Calculations on (2,4-dimethylpentadienyl)(ethylcyclopentadienyl)ruthenium adsorbed on amorphous HfO2 with 6.7 OH per nm² (1.19 nm² cell) with r²SCAN+rVV10 (remark: one patch of a glass that a learned potential made) yield a change in the cell's dipole moment on adsorption (positive if its positive end points outward) of 0.26 e Å, a ZPE correction to the adsorption energy of 0.04 eV and a ΔS_ads (harmonic, 250 °C, 1 bar) of -193 J/(mol K).

With HSE06-D3(BJ)//r²SCAN+rVV10, we obtain for the reaction O-H* + Ta(NMe2)5 → O-Ta(NMe2)4* + HNMe2 (Ta(NMe2)5 = pentakis(dimethylamido)tantalum) at a full inhibitor layer of (dimethylamino)trimethylsilane (bound by SiMe3(NMe2) + H* → SiC3H9* + C2H7N; 2.8 per nm²) on a-SiO₂ with an OH site density of 4.1 sites/nm² (lateral cell area: 1.45 nm²) (remark: not checked against measurements; one patch of a glass that a learned potential made; the slab has a lower form) a ΔE_rxn (separated reactants → adsorbed products) of 2.56 eV and an E(separated products) − E(separated reactants) of 1.52 eV.

With r²SCAN+rVV10, we obtain for wurtzite ZnO containing 50 at.% magnesium relative to total cations (fully relaxed Zn₂₄Mg₂₄O₄₈ supercell, one special quasi-random structure) (remark: not checked against measurements) a square of the thickness-mode electromechanical coupling factor kt of 16.0 %.

Calculations on the unimolecular decomposition TiF₃Cl⁻ → F⁻ + TiF₂Cl in vacuum with ωB97M-V//ωB97X-D3(BJ) (remark: not checked against measurements) yield an energy of dissociation at 0 K of 4.32 eV.

With ωB97M-V/C-PCM//B3LYP-D4, we obtain for the aqueous cleavage of the Al-N bond of [Al(OH)3-NH2]⁻ (a cluster model of AlN in an alkali) by HF (3 further explicit waters, etchant at 1 mol/L, a path on which the metal first binds the new group) (remark: this method missed its lab check; the metal has fewer neighbors than in many solids, so may react far more easily than its film; the metal may hold too few waters; ωB97M-V's barriers on metals are below measured ones) a ΔG‡(25 °C, largest rise from reactants or any earlier minimum) of 8.1 kJ mol⁻¹ and a log10 of the per-bond transition state theory rate in s⁻¹ at 25 °C in 1 M etchant of 11.4.

Calculations on the aqueous cleavage of the Si-Cl bond of SiCl2(OH)-Cl by acid hydrolysis with H3O⁺ (3 further explicit waters, etchant at 1 mol/L, associative path) with r²SCAN-D4/SMD//B3LYP-D4 (remark: this method missed its lab check; probably too high, as the hydronium must stay beside the bond) yield a ΔG(separated reactants → reactant complex) at 25 °C of 26.7 kJ mol⁻¹, a first transition-state free energy referenced to the reactants at infinite separation (silicon–oxygen bond formation, 25 °C) of 70.4 kJ mol⁻¹, a free-energy difference at 25 °C (first intermediate, an adduct, minus separated reactants) of 66.8 kJ mol⁻¹, a Gibbs free energy of the second intermediate (adduct) relative to the separated reactants at 25 °C of 57.6 kJ mol⁻¹, a Gibbs free energy of TS3 (Si-Cl bond cleavage) relative to the separated reactants at 25 °C of 63.5 kJ mol⁻¹ and a Gibbs free energy of the product complex relative to the separated reactants at 25 °C of 18.2 kJ mol⁻¹.

Calculations on an O atom (bonded to 1 In, 1 Ga and 1 Zn; 2.33 Å from the defect) at interstitial H (charge +1; as a hydroxyl; nearest metals Ga at 2.4 Å, Zn at 2.4 Å, Zn at 2.5 Å, Zn at 2.8 Å and Ga at 2.9 Å) in amorphous InGaZnO4 with LAK on r²SCAN geometries (remark: such values missed their lab check; a learned potential made the glass) yield an electric quadrupole coupling constant C_Q of the O-17 nucleus of 4.67 MHz.

Calculations on MoO(acac) adsorbed on the Mo(321) surface (acac: acetylacetonate) with rev-vdW-DF2 (remark: this method missed its lab check) yield a formation energy referenced to solid Mo and gas-phase CH₄, H₂O and H₂ of 0.25 eV.

With r2SCAN, we obtain for the Rh/Rh via interface, fcc (111) on both sides, with 7.1 S atoms/nm² at the interface (written from bottom to top, close-packed rows parallel, upper lead a twin of the lower) (remark: an idealized interface) a ⟨q_Bader⟩ of interlayer S of -0.36 e and a closest S-Rh approach of 2.28 Å.

Calculations on a substitutional Y impurity (YSi) in diamond cubic Si (Fd3̄m) (charge 0, spin 1/2, about C1 symmetry, nucleus: Si with 4 Si at 2.36 to 2.37 Å, 3.07 Å from the atom with the most spin, mean of 2 alike) with DD-PBE0 on HSE06 geometries (remark: sensitive to the k-mesh; the isotropic part lacks core polarization) yield a ²⁹Si isotropic hyperfine coupling constant of -27.1 MHz and an anisotropic ²⁹Si hyperfine constant b (A∥ = a + 2b) of -1.32 MHz.

With r2SCAN, we obtain for C impurity in the Σ27 (115)/[11̄0] symmetrical tilt grain boundary of fcc Cu (areal solute density 1/1.00 nm⁻²) (remark: only its sign was checked against measurements; the fracture surfaces are metastable) a Rice-Wang change in work of separation per solute atom, solute at its most stable site on either fracture surface (negative if embrittling) of -0.53 eV and a change in work of separation per unit area (solute at its most stable site on either fracture surface) of -0.09 J/m².

Calculations on the etch step (*N)2(*NH)Si(NH2) + SF4(g) → (*N)2(*NH)SiF + SF3(NH2)(g) (SF4 replacing NH2) on β-Si₃N₄(0001) terminated with 6.0 NH₂/nm² and 6.0 NH/nm² (lateral cell area of 1.50 nm²) with ωB97M-V//r²SCAN+rVV10 with a CCSD(T) cluster correction (remark: not checked against measurements) yield an E_ads of the reactant prior to reaction (more negative = stronger binding) of -0.39 eV, an energy of reaction between the separated reactants and the separated products of -1.50 eV, a reaction energy to the adsorbed products, referenced to the separated reactants, excluding desorption of -2.20 eV and a desorption energy of the product molecule of 0.70 eV.

Calculations on a single Mo adatom on one layer of pseudomorphic Co on Ru(0001) with RPBE (remark: not checked against measurements; the adatom is metastable, as it's lower once it enters or rearranges the surface; it may sink or react before it hops; it's partly embedded in the top layer; the program warned about an electronic state; the added element's arrangement is assumed) yield a lowest-barrier direction's hop activation energy of 0.591 eV.

With RPBE ΔSCF on r²SCAN+rVV10 geometries, we obtain for a surface Ti atom (bonded to 5 N, and to O of the adsorbate; level with the adsorbate-free surface's top heavy atom) beside intact adsorbed N2O on clean (100) surface of TiN (adsorbate coverage of 0.86 per nm²) (remark: its lab check passed, but had no case like this; at best metastable, as a reacted form is lower) a Ti 2p3/2 relative binding energy (substrate line set to zero) of 0.34 eV.

Calculations on gaseous BI2 (name: boron diiodide) with B2GP-PLYP-D3(BJ)//ωB97X-D3(BJ) yield an adiabatic IP of 6.72 eV.

With r2SCAN, we obtain for Hf₀.₅Zr₀.₅O₂ (polar orthorhombic, Pca2_1) co-doped with Gd on 6.25% and Ga on 6.25% of cation sites, with charge-compensating vacancies on 3.12% of the O sublattice (mechanically free, single Hf₁₄Zr₁₄Gd₂Ga₂O₆₂ SQS, monodomain, long axis as 1, polarization as 3, sign of P taken from the fluorite reference) (remark: not checked against measurements) an e33 of -1.42 C/m2, an e31 of -1.33 C/m2, an e32 of -1.39 C/m2, an e15 of -0.07 C/m2 and an e24 of 0.63 C/m2.

Calculations on the reaction Hf(NMe2)4 → Hf(NMe2)3* + NMe2* (Hf(NMe2)4 = tetrakis(dimethylamido)hafnium) at a full inhibitor layer of (dimethylamino)trimethylsilane (bound by SiMe3(NMe2) + H* → SiC3H9* + C2H7N; 2.7 per nm²), less one molecule per cell, on native oxide of molybdenum, modeled as amorphous MoO₃ with 4.1 OH per nm² (10 Pa gas pressure, 1.46 nm² cell) with transition-state theory on optB88-vdW//r²SCAN+rVV10 (remark: not checked against measurements; from a constrained structure, not a true saddle; its electronic state is in doubt; one patch of a glass that a learned potential made; with estimated vibrations) yield a log10 of the first-order rate constant for reaction of the adsorbed species, in s⁻¹, at 250 °C of -0.5.

Calculations on Si-Si bond cleavage in Si(SiH₃)₂(OH)-SiH₃ (a cluster model of silicon) by HF in aqueous solution (1 further explicit water, etchant at 1 mol/L, associative path) with LC-ωPBE-D3(BJ)/SMD//B3LYP-D4 (remark: this method missed its lab check) yield a ΔG(separated reactants → reactant complex) at 25 °C of 18.8 kJ mol⁻¹, a free energy of TS1 (Si–F formation with H transfer) relative to the isolated reactants at 25 °C of 98.7 kJ mol⁻¹, a free-energy difference at 25 °C (first intermediate, an adduct, minus separated reactants) of 69.3 kJ mol⁻¹, a ΔG of the second intermediate vs. separated reactants (bond broken, new group bound to the center, 25 °C) of 151.6 kJ mol⁻¹, a free energy of the third activated complex (H transfer) relative to the sum of the individual reactant free energies at 25 °C of 157.4 kJ mol⁻¹ and a Gibbs free energy of the product complex relative to the separated reactants at 25 °C of -74.9 kJ mol⁻¹.

Calculations on the reaction Si-H* + Si2Cl6 → Si-Si(SiCl3)Cl2* + HCl (ligand exchange on a hydrogen-ended surface; SiCl3 = trichlorosilyl) on 4H-SiC(0001), with one H on each top Si atom (periodic cell with a 0.98 nm² cross section) with transition-state theory on HSE06-D3(BJ)//r²SCAN+rVV10 (remark: not checked against measurements; on the hexagonally stacked one of this polytype's two terraces) yield a log10 k for the surface reaction of the adsorbed reactant (k in s⁻¹, 300 °C) of -16.6 and a log10 k for the surface reaction of the adsorbed reactant (k in s⁻¹, 400 °C) of -12.2.

With HSE06 on r²SCAN geometries, we obtain for an O atom (bonded to 3 In and 1 Ga; to 4 In without the defect; 1.76 Å from the defect) at an O vacancy (charge +2; the missing O was bonded to 3 In and 1 Ga; nearest metals Ga at 1.9 Å, In at 2.3 Å, In at 2.5 Å, In at 2.5 Å and In at 3.4 Å) in amorphous In-Ga oxide (In:Ga = 3:1) (remark: such values missed their lab check; a learned potential made the glass; includes a lasting rearrangement of the glass) an electric quadrupole coupling constant C_Q of the O-17 nucleus of 1.63 MHz.

Calculations on B at the In position (BIn) in bixbyite In₂O₃ (Wyckoff position 24d, 6-fold coordinated by O, mean distance 2.19 Å, chemical potentials at the lowest formation energy: Δμ(B) = -2.19 eV, Δμ(In) = -0.02 eV (referenced to the elements)) with r²SCAN with HSE06 band edges (remark: not checked against measurements) yield a defect formation energy ΔHD,q (q = +3, EF = EV) of 0.13 eV, a defect formation energy ΔHD,q (q = +2, EF = EV) of 0.71 eV, a defect formation energy ΔHD,q (q = 0, EF = EV) of 2.72 eV and a formation energy for EF in the middle of the band gap of 2.72 eV.

Calculations on a shorted capacitor of wurtzite Al0.67Sc0.33N (0001) between Al(111) electrodes (8 cation planes thick, ordered alloy with zigzag chains of the rarer cation, fcc Al strained to fit the film, abrupt single-domain model, with 1 N added for each outermost cation at its top interface, polarized away from the top interface) with PBEsol with a finer k-mesh on r²SCAN+rVV10 geometries (remark: not checked against measurements; an electrode reconstructed; an electrode reconstructed in the reference capacitor; includes any change in the interface's reconstruction) yield an uncorrected reaction energy for N uptake by the stoichiometric interface from N₂ at 0 K of -2.55 eV per N added.

Calculations on wurtzite GaN containing 33.3 at.% yttrium relative to total cations ((0001) film, biaxial strain ε = +2%, one Ga₃₂Y₁₆N₄₈ quasirandom cell, lowest-lying unconstrained +P to −P path found, 48 f.u.) with HSE06 on r²SCAN+rVV10 geometries yield a calculated band gap (at the transition state) of 2.55 eV.

Calculations on Ca at the Ga position (CaGa) in zincblende GaAs (q = -1) with r2SCAN yield an off-centre shift of calcium relative to the lattice site of 0.01 Å.

Calculations on an O atom (bonded to 2 Si at 1.59 to 1.67 Å with an angle of 138°; 3.4 Å from the defect's centre; 0.8 Å into the amorphous SiO2 from the Si0.75Ge0.25/SiO2 interface at the channel's lower face) at a Si dangling bond (backed by two Ge and one Si) (charge -1; 0.3 Å into the Si0.75Ge0.25 from the Si0.75Ge0.25/SiO2 interface at the channel's lower face) in a stack of HfO₂/SiO₂ on Si₀.₇₅Ge₀.₂₅(001) pseudomorphically strained to Si with r²SCAN ΔSCF on HSE06 geometries (remark: atoms' shifts narrowly missed their lab check; one small model of the interface; the alloy is an ordered stand-in) yield an EB(O 1s) − mean EB(O 1s, interior of defect-free a-SiO₂ on the upper channel face) of -1.22 eV.

With transition-state theory on rev-vdW-DF2//r²SCAN+rVV10, we obtain for the reaction [C4H9O3P]H* + MoO2Cl2 → [C4H9O3P]MoO2Cl* + HCl at a full inhibitor layer of butylphosphonic acid (bound by BuPO3H2 + OH* → PC4H10O3* + H2O; 5.4 per nm²), less one molecule per cell, on a-Al₂O₃ with an OH site density of 7.2 sites/nm² (10 Pa gas pressure, 1.11 nm² cell) (remark: not checked against measurements; no saddle was found; one patch of a glass that a learned potential made; the products lie above the transition state; the reference layer relaxed to a lower form; the slab has a lower form; with estimated vibrations) a log10 of the reactive uptake coefficient at 400 °C of -4.1.

With r²SCAN-D4/SMD//B3LYP-D4 with 12 explicit outer waters, we obtain for the dissociation equilibrium [Cu(C₃H₄N₂)(H₂O)₅]²⁺ ⇄ H⁺ + [Cu(C₃H₄N₂)(OH)(H₂O)₃]⁺ + H₂O in aqueous medium (ligand, in any protonation state: pyrazole) (remark: the same calculation in ωB97M-V/SMD missed its lab check; the method's mean absolute error on like measurements is 2.6 log units) a pKa (25 °C) of 2.5.

Calculations on the ligand exchange [Cd(H₂O)₇]²⁺ + HPO₄²⁻ ⇄ [Cd(HPO₄)(H₂O)₅]⁰ + 2 H₂O in aqueous medium (ligand, in any protonation state: phosphate) with ωB97M-V/SMD//B3LYP-D4 with no outer waters (remark: this method missed its lab check; the method's mean absolute error on like measurements is 8.1 log units) yield a log10 K_assoc at T = 25 °C of 10.5 and a standard Gibbs free energy change for the reaction at 25 °C of -60.0 kJ mol⁻¹.

Calculations on interstitial H near the interface of nitrided SiO2 on 4H-SiC(11-20) (within amorphous SiO₂, 3.8 Å off interface 2, attached to 1 N in charge state q = +1, to 1 Si in charge state q = -1) with r2SCAN (remark: one site in one model; a metastable level in HSE06; the same calculation in HSE06 missed its lab check) yield a thermodynamic transition level ε(0/-1) relative to the 4H-SiC valence band maximum of 0.75 eV.

With HISS + transition-state theory with a kT/h prefactor, we obtain for regular Si-O bond near the a-HfO₂/a-SiO₂ interface (1.3 Å into the amorphous SiO2 from interface 1, total charge 0, reaction: Si-O + a free H atom → Si• + H-O) (remark: one path at one site in one model; the bonds that change differ from those named; the path may cross electronic states; an end point may not be fully relaxed; more than one step, with one saddle converged; not checked against measurements) a decadic logarithm of the forward rate constant in 1/s, corrected for zero-point energy, at 125 °C of -14.5 and a decadic logarithm of the forward rate constant in 1/s, corrected for zero-point energy, at 400 °C of -3.1.

Calculations on an O atom (neighbours In at 2.14 Å (which has 6 O), In at 2.15 Å (5 O), In at 2.20 Å (5 O), In at 2.53 Å (5 O); 2.52 Å from the defect) at an O vacancy (charge +1; the missing O was bonded to 3 In; nearest metals In at 2.0 Å, In at 2.0 Å, In at 2.2 Å, Ga at 3.5 Å and Zn at 3.7 Å) in amorphous mixed oxide of indium, gallium and zinc in the atomic proportions 3:1:2 with LAK on r²SCAN geometries (remark: not checked against measurements; a learned potential made the glass; this form is never the stable one in HSE06) yield an A_iso(¹⁷O) of -76.3 MHz, a ¹⁷O hyperfine principal value (smallest in magnitude) of -68.1 MHz, an intermediate-magnitude principal component of the oxygen-17 hyperfine interaction of -69.0 MHz and a principal ¹⁷O hyperfine coupling constant of largest magnitude of -91.7 MHz.

With r²SCAN+rVV10, we obtain for Pca2₁ ZrO₂ with 3.12% Sr on cation sites, compensated by vacancies on 1.56% of O sites ((001)-oriented film at +1% epitaxial strain, biaxial, one Zr₃₁SrO₆₃ special quasirandom structure, uniform switching through the t-phase) (remark: the tetragonal structure is distorted) a mean anion travel with respect to the cation sublattice of 0.508 Å and an effective charge per anion over the polarisation reversal path of -1.93 e.